{"formula": "intermetallic PtAl", "sg": "P213, #198", "case": "unsupported 1.69-nm-thick nanosheet with (111) faces, made, asymmetric slab of 24 atomic layers, Pt-terminated top surface cut 0.87 Å above the next Al layer, T = 300 K, transport along [1-21]", "xc": "PBEsol on rescaled r2SCAN geometries", "remark": "not checked against measurements", "Sharvin conductance per width G_Sh/W at a Fermi-level offset of -0.2 eV [G₀/nm]": 4.55, "Sharvin conductance per width G_Sh/W at a Fermi-level offset of -0.1 eV [G₀/nm]": 5.24, "Sharvin conductance per width G_Sh/W at a Fermi-level offset of +0.1 eV [G₀/nm]": 4.05, "Sharvin conductance per width G_Sh/W at a Fermi-level offset of +0.2 eV [G₀/nm]": 3.77}
{"formula": "Nb", "sg": "Im-3m", "case": "free-standing 0.48 nm thick (111) film, 5 atomic layers, 300 K, current along [10-1]", "xc": "PBEsol on rescaled r2SCAN geometries", "remark": "not checked against measurements", "width-normalized ballistic conductance [G₀/nm]": 4.06, "area-normalized ballistic conductance [×10¹⁵ S/m²]": 0.663, "area-normalized ballistic conductance relative to bulk": 0.347, "ratio of electrical conductivity to that of the bulk for a common constant relaxation time": 0.196}
{"formula": "Mo", "sg": "Im-3m", "case": "free-standing 0.73 nm thick (111) film, 8 atomic layers, with 5.8 F atoms/nm² adsorbed in an ordered layer on the top face, 300 K, current along [1-21]", "xc": "PBEsol on rescaled r2SCAN geometries", "remark": "not checked against measurements", "width-normalized ballistic conductance [G₀/nm]": 5.78, "area-normalized ballistic conductance [×10¹⁵ S/m²]": 0.620, "area-normalized ballistic conductance relative to bulk": 0.485, "ratio of electrical conductivity to that of the bulk for a common constant relaxation time": 0.150, "ballistic conductance normalized to the clean-film value in the same crystallographic direction": 0.811}
{"formula": "cobalt", "sg": "Fm-3m, #225", "case": "unsupported 1.2-nm-thick nanosheet with (111) faces, made, 6 ML, T = 300 K, I ∥ [10-1]", "xc": "DFT-PBEsol", "remark": "not checked against measurements", "Sharvin conductance per width G_Sh/W at a Fermi-level offset of -0.2 eV [G₀/nm]": 19.6, "Sharvin conductance per width G_Sh/W at a Fermi-level offset of -0.1 eV [G₀/nm]": 17.4, "Sharvin conductance per width G_Sh/W at a Fermi-level offset of +0.1 eV [G₀/nm]": 20.9, "Sharvin conductance per width G_Sh/W at a Fermi-level offset of +0.2 eV [G₀/nm]": 21.8}
{"formula": "intermetallic IrAl", "sg": "Pm-3m, #221", "case": "unsupported 0.64-nm-thick nanosheet with (110) faces, made, 3 atomic planes, ordered array of 7.9 N adatoms per nm² on the upper surface, at 300 K, current flow in the [001] direction", "xc": "DFT (r2SCAN)", "remark": "not checked against measurements; the adsorbed layer is unstable against desorbing as molecules", "Sharvin conductance per width G_Sh/W at a Fermi-level offset of -0.2 eV [G₀/nm]": 8.89, "Sharvin conductance per width G_Sh/W at a Fermi-level offset of -0.1 eV [G₀/nm]": 7.99, "Sharvin conductance per width G_Sh/W at a Fermi-level offset of +0.1 eV [G₀/nm]": 7.31, "Sharvin conductance per width G_Sh/W at a Fermi-level offset of +0.2 eV [G₀/nm]": 6.90}
{"formula": "metallic rhodium", "sg": "Fm-3m, #225", "case": "unsupported 1.76-nm-thick nanosheet with (111) faces, made, 8 atomic planes, ordered array of 8 N adatoms per nm² on the upper surface, at 300 K, current flow in the [1-21] direction", "xc": "RPBE on rescaled r2SCAN geometries", "remark": "not checked against measurements; functionals differ widely on its moments", "width-normalized ballistic conductance [G₀/nm]": 35.4, "area-normalized ballistic conductance [×10¹⁵ S/m²]": 1.54, "area-normalized ballistic conductance relative to bulk": 0.684, "ratio of electrical conductivity to that of the bulk for a common constant relaxation time": 0.474}
{"formula": "iridium monosilicide", "sg": "Pnma, #62", "case": "unsupported 0.42-nm-thick nanosheet with (101) faces, made, 6 atomic layers thick, terminated on each side by Ir 0.21 Å above the next Si plane before relaxation, current in the [010] direction at 300 K", "xc": "RPBE on rescaled r2SCAN geometries", "remark": "not checked against measurements; partly reconstructed from the ideal cut", "width-normalized ballistic conductance [G₀/nm]": 3.14, "area-normalized ballistic conductance [×10¹⁵ S/m²]": 0.579, "area-normalized ballistic conductance relative to bulk": 0.857, "ratio of electrical conductivity to that of the bulk for a common constant relaxation time": 0.779}
{"formula": "titanium mononitride", "sg": "Fm-3m, #225", "case": "unsupported 0.64-nm-thick nanosheet with (100) faces, made, 3 atomic planes, ordered array of 5.6 F adatoms per nm² on the upper surface, at 300 K, current flow in the [001] direction", "xc": "RPBE on rescaled r2SCAN geometries", "remark": "not checked against measurements", "width-normalized ballistic conductance [G₀/nm]": 6.93, "area-normalized ballistic conductance [×10¹⁵ S/m²]": 0.838, "area-normalized ballistic conductance relative to bulk": 0.763, "ratio of electrical conductivity to that of the bulk for a common constant relaxation time": 0.647, "ballistic conductance normalized to the clean-film value in the same crystallographic direction": 0.794}
{"formula": "cobalt monosilicide", "sg": "P213, #198", "case": "unsupported 1.31-nm-thick nanosheet with (100) faces, made, at 300 K, transport along the better-conducting in-plane <100> axis, 24 atomic layers thick, two Co/Si surfaces each cut 0.87 Å above the adjacent Co/Si layer", "xc": "RPBE on rescaled r2SCAN geometries", "remark": "not checked against measurements; functionals differ widely on its moments", "width-normalized ballistic conductance [G₀/nm]": 4.32, "area-normalized ballistic conductance [×10¹⁵ S/m²]": 0.250, "area-normalized ballistic conductance relative to bulk": 3.32, "ratio of electrical conductivity to that of the bulk for a common constant relaxation time": 2.78, "ballistic conductance fraction max(G↑, G↓)/(G↑ + G↓) [%]": 51}
{"formula": "Ag", "sg": "Fm-3m", "case": "free-standing 0.24 nm thick (111) film, 1 atomic layer, 300 K, current along [10-1]", "xc": "PBEsol + non-self-consistent spin-orbit coupling on rescaled r2SCAN geometries", "remark": "not checked against measurements", "Sharvin conductance per width G_Sh/W at a Fermi-level offset of -0.2 eV [G₀/nm]": 3.01, "Sharvin conductance per width G_Sh/W at a Fermi-level offset of -0.1 eV [G₀/nm]": 3.05, "Sharvin conductance per width G_Sh/W at a Fermi-level offset of +0.1 eV [G₀/nm]": 3.12, "Sharvin conductance per width G_Sh/W at a Fermi-level offset of +0.2 eV [G₀/nm]": 3.16}
{"formula": "copper", "sg": "Fm-3m, #225", "case": "unsupported 1.24-nm-thick nanosheet with (111) faces, made, 6 atomic planes, ordered array of 9 O adatoms per nm² on the upper surface, at 300 K, current flow in the [1-21] direction", "xc": "PBEsol on rescaled r2SCAN geometries", "remark": "not checked against measurements; functionals differ widely on its moments", "Sharvin conductance per width G_Sh/W at a Fermi-level offset of -0.2 eV [G₀/nm]": 12.6, "Sharvin conductance per width G_Sh/W at a Fermi-level offset of -0.1 eV [G₀/nm]": 13.4, "Sharvin conductance per width G_Sh/W at a Fermi-level offset of +0.1 eV [G₀/nm]": 13.6, "Sharvin conductance per width G_Sh/W at a Fermi-level offset of +0.2 eV [G₀/nm]": 15.5}
{"formula": "copper dialuminide", "sg": "I4/mcm, #140", "case": "unsupported 3-nm-thick nanosheet with (101) faces, made, 48 atomic layers thick, terminated on each side by Al 0.34 Å above the next Cu plane before relaxation, current in the [010] direction at 300 K", "xc": "PBEsol on rescaled r2SCAN geometries", "remark": "not checked against measurements", "width-normalized ballistic conductance [G₀/nm]": 22.9, "area-normalized ballistic conductance [×10¹⁵ S/m²]": 0.590, "area-normalized ballistic conductance relative to bulk": 0.618, "ratio of electrical conductivity to that of the bulk for a common constant relaxation time": 0.396}
{"formula": "ruthenium aluminide", "sg": "Pm-3m, #221", "case": "unsupported 0.78-nm-thick nanosheet with (111) faces, made, 9 atomic layers, Al-terminated on both sides, ordered H adlayer of 6.5 atoms/nm² on the top surface, T = 300 K, transport along [10-1]", "xc": "PBEsol on rescaled r2SCAN geometries", "remark": "not checked against measurements", "width-normalized ballistic conductance [G₀/nm]": 5.93, "area-normalized ballistic conductance [×10¹⁵ S/m²]": 0.594, "area-normalized ballistic conductance relative to bulk": 0.433, "ratio of electrical conductivity to that of the bulk for a common constant relaxation time": 0.268, "ballistic conductance normalized to the clean-film value in the same crystallographic direction": 1.14}
{"formula": "NiSi2", "sg": "Fm-3m", "case": "free-standing 0.72 nm thick (100) film, 5 atomic layers, both faces Si-terminated, 300 K, current along [001]", "xc": "PBEsol on rescaled r2SCAN geometries", "remark": "not checked against measurements", "width-normalized ballistic conductance [G₀/nm]": 9.78, "area-normalized ballistic conductance [×10¹⁵ S/m²]": 1.05, "area-normalized ballistic conductance relative to bulk": 1.91, "ratio of electrical conductivity to that of the bulk for a common constant relaxation time": 2.16}
{"formula": "nickel monosilicide", "sg": "Pnma, #62", "case": "unsupported 1.11-nm-thick nanosheet with (001) faces, made, 16 atomic layers thick, terminated on each side by Si 0.59 Å above the next Ni plane before relaxation, current in the [100] direction at 300 K", "xc": "RPBE on rescaled r2SCAN geometries", "remark": "not checked against measurements", "Sharvin conductance per width G_Sh/W at a Fermi-level offset of -0.2 eV [G₀/nm]": 7.01, "Sharvin conductance per width G_Sh/W at a Fermi-level offset of -0.1 eV [G₀/nm]": 6.27, "Sharvin conductance per width G_Sh/W at a Fermi-level offset of +0.1 eV [G₀/nm]": 6.40, "Sharvin conductance per width G_Sh/W at a Fermi-level offset of +0.2 eV [G₀/nm]": 7.84}
{"formula": "scandium trialuminide", "sg": "Pm-3m, #221", "case": "unsupported 1.88-nm-thick nanosheet with (110) faces, made, thickness 13 atomic layers, two Al-terminated surfaces, T = 300 K, I ∥ [1-10]", "xc": "DFT (r2SCAN)", "remark": "not checked against measurements", "width-normalized ballistic conductance [G₀/nm]": 10.0, "area-normalized ballistic conductance [×10¹⁵ S/m²]": 0.413, "area-normalized ballistic conductance relative to bulk": 0.722, "ratio of electrical conductivity to that of the bulk for a common constant relaxation time": 0.443}
{"formula": "nickel monoaluminide", "sg": "Pm-3m, #221", "case": "unsupported 1.82-nm-thick nanosheet with (110) faces, made, 9 ML, T = 300 K, I ∥ [1-10]", "xc": "PBEsol on rescaled r2SCAN geometries", "remark": "not checked against measurements", "width-normalized ballistic conductance [G₀/nm]": 21.3, "area-normalized ballistic conductance [×10¹⁵ S/m²]": 0.905, "area-normalized ballistic conductance relative to bulk": 0.877, "ratio of electrical conductivity to that of the bulk for a common constant relaxation time": 0.781}
{"formula": "niobium arsenide", "sg": "I41md, #109", "case": "unsupported 0.59-nm-thick nanosheet with (001) faces, made, thickness: 4 atomic layers, termination: asymmetric (Nb on top), top-side adsorbate: ordered O at 8.3 atoms/nm², temperature: 300 K, transport axis: in-plane <100> with the higher conductance", "xc": "RPBE on rescaled r2SCAN geometries", "remark": "not checked against measurements", "width-normalized ballistic conductance [G₀/nm]": 3.78, "area-normalized ballistic conductance [×10¹⁵ S/m²]": 0.494, "area-normalized ballistic conductance relative to bulk": 9.23, "ratio of electrical conductivity to that of the bulk for a common constant relaxation time": 9.35, "ballistic conductance normalized to the clean-film value in the same crystallographic direction": 1.06}
{"formula": "Ir", "sg": "Fm-3m", "case": "free-standing 0.68 nm thick (110) film, 5 atomic layers, with 9.5 O atoms/nm² adsorbed in an ordered layer on the top face, 300 K, current along [001]", "xc": "RPBE on rescaled r2SCAN geometries", "remark": "not checked against measurements", "Sharvin conductance per width G_Sh/W at a Fermi-level offset of -0.2 eV [G₀/nm]": 9.35, "Sharvin conductance per width G_Sh/W at a Fermi-level offset of -0.1 eV [G₀/nm]": 7.27, "Sharvin conductance per width G_Sh/W at a Fermi-level offset of +0.1 eV [G₀/nm]": 8.12, "Sharvin conductance per width G_Sh/W at a Fermi-level offset of +0.2 eV [G₀/nm]": 11.3}
{"formula": "RhAl", "sg": "Pm-3m", "case": "free-standing 1.05 nm thick (110) film, 5 atomic layers, with 8 N atoms/nm² adsorbed in an ordered layer on the top face, 300 K, current along [1-10]", "xc": "DFT (r2SCAN)", "remark": "not checked against measurements; magnetic here, unlike the bulk, perhaps spuriously; functionals differ widely on its moments; the adsorbed layer is unstable against desorbing as molecules", "Sharvin conductance per width G_Sh/W at a Fermi-level offset of -0.2 eV [G₀/nm]": 6.46, "Sharvin conductance per width G_Sh/W at a Fermi-level offset of -0.1 eV [G₀/nm]": 5.79, "Sharvin conductance per width G_Sh/W at a Fermi-level offset of +0.1 eV [G₀/nm]": 4.54, "Sharvin conductance per width G_Sh/W at a Fermi-level offset of +0.2 eV [G₀/nm]": 4.53}
{"formula": "tantalum metal", "sg": "Im-3m, #229", "case": "unsupported 3.04-nm-thick nanosheet with (110) faces, made, 13 ML, T = 300 K, I ∥ [1-1-1]", "xc": "RPBE on rescaled r2SCAN geometries", "remark": "not checked against measurements; a lower magnetic state may have been missed", "Sharvin conductance per width G_Sh/W at a Fermi-level offset of -0.2 eV [G₀/nm]": 60.2, "Sharvin conductance per width G_Sh/W at a Fermi-level offset of -0.1 eV [G₀/nm]": 57.8, "Sharvin conductance per width G_Sh/W at a Fermi-level offset of +0.1 eV [G₀/nm]": 51.2, "Sharvin conductance per width G_Sh/W at a Fermi-level offset of +0.2 eV [G₀/nm]": 48.8}
{"formula": "titanium disilicide", "sg": "Fddd, #70", "case": "unsupported 1.7-nm-thick nanosheet with (001) faces, made, a shortest and c longest, 8 atomic planes, 5.1 ordered O adatoms per nm² on the top side, I ∥ [1-10] at 300 K", "xc": "RPBE on rescaled r2SCAN geometries", "remark": "not checked against measurements", "Sharvin conductance per width G_Sh/W at a Fermi-level offset of -0.2 eV [G₀/nm]": 11.1, "Sharvin conductance per width G_Sh/W at a Fermi-level offset of -0.1 eV [G₀/nm]": 10.3, "Sharvin conductance per width G_Sh/W at a Fermi-level offset of +0.1 eV [G₀/nm]": 9.51, "Sharvin conductance per width G_Sh/W at a Fermi-level offset of +0.2 eV [G₀/nm]": 9.59}
{"formula": "platinum", "sg": "Fm-3m, #225", "case": "unsupported 1.8-nm-thick nanosheet with (110) faces, made, 13 ML, T = 300 K, I ∥ [001]", "xc": "r2SCAN on rescaled PBEsol geometries", "remark": "not checked against measurements", "Sharvin conductance per width G_Sh/W at a Fermi-level offset of -0.2 eV [G₀/nm]": 39.1, "Sharvin conductance per width G_Sh/W at a Fermi-level offset of -0.1 eV [G₀/nm]": 41.0, "Sharvin conductance per width G_Sh/W at a Fermi-level offset of +0.1 eV [G₀/nm]": 31.6, "Sharvin conductance per width G_Sh/W at a Fermi-level offset of +0.2 eV [G₀/nm]": 26.5}
{"formula": "molybdenum phosphide", "sg": "P-6m2, #187", "case": "unsupported 0.8-nm-thick nanosheet with (0001) faces, made, 5 atomic layers, Mo-terminated on both sides, ordered F adlayer of 5.5 atoms/nm² on the top surface, T = 300 K, transport along [11-20]", "xc": "RPBE on rescaled r2SCAN geometries", "remark": "not checked against measurements", "width-normalized ballistic conductance [G₀/nm]": 6.64, "area-normalized ballistic conductance [×10¹⁵ S/m²]": 0.643, "area-normalized ballistic conductance relative to bulk": 1.07, "ratio of electrical conductivity to that of the bulk for a common constant relaxation time": 0.455}